Calculated properties

formula & system & functional & remark & thermodynamic energy threshold E$_{thr}$ at 0 K [eV] \\
\hline
electron-induced loss of a singly charged oxygen cation from gas-phase SbO$_2$ leaving neutral SbO and 2 free electrons & - & r²SCAN-D4//ωB97X-D3(BJ) & not checked against measurements & 16.96 \\
fragmentation of an isolated FeF(CO)$_2$ molecule into FeF(CO)⁻ and CO upon electron attachment & - & B2GP-PLYP-D3(BJ)//ωB97X-D3(BJ) & not checked against measurements; a ground state's spin is unsure; spin-contaminated & -0.46 \\
gas-phase dissociative electron attachment e⁻ + InMe2(hfac) → InMe2 + hfac⁻ & hfac: hexafluoroacetylacetonato & ωB97M-V//ωB97X-D3(BJ) & not checked against measurements & 0.44 \\
gas-phase dissociative ionization e⁻ + AlMe2(hfac) → AlMe(hfac) + CH3⁺ + 2 e⁻ & hfac: hexafluoroacetylacetonato & PBE0-D3(BJ)//ωB97X-D3(BJ) & not checked against measurements & 12.50 \\
gas-phase ion-pair formation e⁻ + n-C3F7I → CF3CF2CFI⁺ + F⁻ + e⁻ & parent molecule: heptafluoro-1-iodopropane & PBE0-D3(BJ)//ωB97X-D3(BJ) & not checked against measurements & 9.99 \\
reaction SiHFClI(g) + e⁻ → SiHFI⁻(g) + Cl(g) & - & B2GP-PLYP-D3(BJ)//ωB97X-D3(BJ) & not checked against measurements & 2.39 \\
gas-phase ion-pair formation e⁻ + SiMeBr3 → SiMeBr2⁺ + Br⁻ + e⁻ & - & ωB97M-V//ωB97X-D3(BJ) & not checked against measurements & 7.77 \\
the gas-phase ion-pair formation e⁻ + Ti(SiCl3)Cl3 → Ti(SiCl3)Cl2⁺ + Cl⁻ + e⁻ & - & ωB97M-V//ωB97X-D3(BJ) & not checked against measurements; a ground state's spin is unsure & 8.05 \\
gas-phase ion-pair dissociation e⁻ + MoF$_4$Cl → MoF$_4$⁺ + Cl⁻ + e⁻ & - & PBE0-D3(BJ)//ωB97X-D3(BJ) & not checked against measurements & 8.61 \\
dissociative ionization of gaseous RuFCl₂ into RuCl₂ + F⁺ + 2 e⁻ by electron impact & - & B2GP-PLYP-D3(BJ)//ωB97X-D3(BJ) & not checked against measurements; an electronic state is unsure & 20.61 \\
the gas-phase dissociative electron attachment e⁻ + IrO2Br2 → IrOBr2 + O⁻ & - & B2GP-PLYP-D3(BJ)//ωB97X-D3(BJ) & not checked against measurements; spin-contaminated & 1.80 \\
gas-phase dissociative ionization e⁻ + AlMe(NMe2)2 → Al(NMe2)2 + CH3⁺ + 2 e⁻ & - & ωB97M-V//ωB97X-D3(BJ) & not checked against measurements & 13.48 \\
electron-induced loss of a singly charged oxygen cation from gas-phase WOBr leaving neutral WBr and 2 free electrons & - & B2GP-PLYP-D3(BJ)//ωB97X-D3(BJ) & not checked against measurements & 21.40 \\
gas-phase dissociative electron attachment e⁻ + Mo(EtCp)H2 → Mo(EtCp)H + H⁻ & - & PBE0-D3(BJ)//ωB97X-D3(BJ) & not checked against measurements; a ground state's spin is unsure & 2.17 \\
the gas-phase dissociative electron attachment e⁻ + Ta(NEt)H3 → TaH3⁻ + NEt & - & PBE0-D3(BJ)//ωB97X-D3(BJ) & not checked against measurements & 5.47 \\
electron-induced loss of a singly charged chlorine cation from gas-phase SnCl$_2$(OH$_2$) leaving neutral SnCl(OH$_2$) and 2 free electrons & - & PBE0-D3(BJ)//ωB97X-D3(BJ) & not checked against measurements & 17.12 \\
gas-phase ion-pair formation e⁻ + SiMe2(OSiMe3)2 → (CH3)3SiOSi(CH3)OSi(CH3)3⁺ + CH3⁻ + e⁻ & parent molecule: octamethyltrisiloxane & ωB97M-V//ωB97X-D3(BJ) & not checked against measurements & 9.48 \\
reaction MoO(OH)(g) + e⁻ → Mo(OH)⁻(g) + O(g) & - & r²SCAN-D4//ωB97X-D3(BJ) & not checked against measurements & 6.19 \\
gas-phase dissociative electron attachment e⁻ + Zn(SMe)2 → Zn(SMe)⁻ + SMe & - & ωB97M-V//ωB97X-D3(BJ) & not checked against measurements & 1.61 \\
gas-phase dissociative electron attachment e⁻ + TaMeCl2 → TaMeCl⁻ + Cl & - & r²SCAN-D4//ωB97X-D3(BJ) & not checked against measurements; a ground state's spin is unsure & 4.29 \\
dissociative electron capture by gaseous TeO$_3$ to give TeO$_2$ + O⁻ & - & PBE0-D3(BJ)//ωB97X-D3(BJ) & not checked against measurements & 0.40 \\
the gas-phase ion-pair formation e⁻ + GeF4(NHMe2) → GeF3(NHMe2)⁺ + F⁻ + e⁻ & - & ωB97M-V//ωB97X-D3(BJ) & not checked against measurements & 8.45 \\
gas-phase dissociative ionization e⁻ + MoCp(CO)2 → MoCp(CO) + CO⁺ + 2 e⁻ & - & B2GP-PLYP-D3(BJ)//ωB97X-D3(BJ) & not checked against measurements; a ground state's spin is unsure; spin-contaminated & 16.23 \\
electron-induced loss of a singly charged bromine cation from gas-phase GaClBr$_2$ leaving neutral GaClBr and 2 free electrons & - & ωB97M-V//ωB97X-D3(BJ) & not checked against measurements & 15.14 \\